compound; space group; theory; remark; energy of mixing from Hf3SiO8 and Hf3SnO8 in the C2/m structure [meV/atom]
Hf6O16SiSn; C2/m; HSEsol; doubtful: it includes the strain energy of another functional's geometry; 21.75